{"compound": "KCaCeBr6", "space_group": "P-31c", "method": "r2SCAN+U", "magnetization [T]": 0.034}